{"formula": "H3O⁺-promoted acid hydrolysis of the B–O bond of the B(OH)2–OSi(OH)3 cluster in water (model of borosilicate glass)", "case": "2 additional explicit water molecules, 1 M etchant, associative mechanism", "xc": "DLPNO-CCSD(T)/CBS//B3LYP-D4 plus ωB97M-V/SMD solvation", "remark": "this method missed its lab check; the change with temperature is unreliable; probably too high, as the hydronium must stay beside the bond", "log₁₀(k_TST/s⁻¹) per bond (80 °C, [etchant] = 1 M)": 0.6, "log₁₀(k_TST/s⁻¹) per bond (160 °C, [etchant] = 1 M)": 1.2}
{"formula": "gas-phase proton-transfer reaction SiHF3 + H2 → SiH2F2 + HF", "xc": "PW6B95-D3(BJ)//ωB97X-D3(BJ)", "ΔH of reaction at 298 K [kJ mol⁻¹]": 148.1}
{"formula": "amorphous In-Ga-Zn-O (In:Ga:Zn = 3:2:1)", "case": "Ga atom (bonded to 4 O; 3.56 Å from the defect) at an O vacancy (charge +2; the missing O was bonded to 1 In, 1 Ga and 1 Zn; nearest metals Ga at 2.2 Å, In at 2.5 Å, Zn at 2.6 Å, In at 3.1 Å and Ga at 3.5 Å)", "xc": "r²SCAN", "remark": "not checked against measurements; a learned potential made the glass; without the cell's charged background, about 0.2 eV higher per unit of positive charge; with the core hole its sign may differ", "initial-state Ga 1s core-level shift (CLS) from the mean Ga binding energy in the defect-free film [eV]": 0.20, "initial-state Ga 1s core-level shift (CLS) from the same atom's binding energy in the pristine structure [eV]": -0.07}
{"formula": "hydroxylated m-ZrO2(-111) at a bridging OH coverage of 4.5 nm⁻²", "case": "surface O atom (bonded to 3 Zr, and to Si of the adsorbate; 0.6 Å below the adsorbate-free surface's top heavy atom) beside intact adsorbed Si(nPr)Cl3, at a coverage of 0.75/nm²", "xc": "r²SCAN ΔSCF on r²SCAN+rVV10 geometries", "remark": "its lab check passed, but had no case like this; partly dissociated, with a bond stretched by over 18%; at best metastable, as a reacted form is lower; a bond of the surface opens", "O 1s core ionization energy (relative to the vacuum level of the surface with no adsorbate, calibrated using one experimental peak) [eV]": 535.46, "O 1s CLS relative to the substrate component [eV]": 0.80, "initial-state part of BE(O 1s) − BE(substrate O 1s) [eV]": 0.51, "ΔBE_final(O 1s) vs. substrate peak [eV]": 0.29}
{"formula": "periclase (MgO)", "case": "defect pair of a gallium-on-magnesium substitution and a scandium-on-magnesium substitution (Ga(Mg)–Sc(Mg)), charge +1, spin 1/2, about C2v symmetry, nucleus: Ga with 4 O at 2.02 to 2.17 Å, part of the defect and with the most spin", "xc": "PBEsol on HSE06 geometries", "remark": "this charge is never the stable one; the isotropic part lacks core polarization", "gallium-69 contact hyperfine constant [MHz]": 6414, "axial hyperfine coupling constant b of ⁶⁹Ga (with A∥ = a + 2b) [MHz]": 14.8}
{"formula": "reaction Hf(N(CH3)2)CpN* → Hf(N(CH3)2)(Cp)* + N* on Hf/N-terminated HfN(100)", "xc": "rev-vdW-DF2", "length of the breaking Hf-N bond in the transition state [Å]": 2.91, "magnitude of the TS imaginary frequency with the slab atoms held fixed [cm^-1]": 65, "net atomic Bader charges summed over the adsorbate in the transition state [e]": -1.24, "zero-point energy contribution to the forward activation barrier [eV]": -0.05}
{"formula": "Al(CH3)2Cl adsorbed on Al-terminated Ni2Al3(10-11)", "xc": "optB88-vdW//rev-vdW-DF2", "remark": "the same calculation in rev-vdW-DF2 missed its lab check", "adsorption energy E_ads (negative = bound) [eV]": -1.76, "ΔE_form (ref. Al(s), CH4(g), HCl(g), H2(g)) [eV]": -1.83}
{"formula": "Fe at the coincidence interface of Ru(0001) with β-Si3N4(0001)", "case": "one solute atom per 1.58 nm², matched at 25:3 surface cells, rotated by 30°, Si3N4 strained by 2.6% and 2.6%", "xc": "r²SCAN", "remark": "not checked against measurements; an idealized interface, with no sites tried inside the Si3N4; the fracture surfaces are metastable", "solute segregation energy to the free Ru fracture surface relative to a substitutional site in bulk Ru (negative if bound) [eV]": -0.56}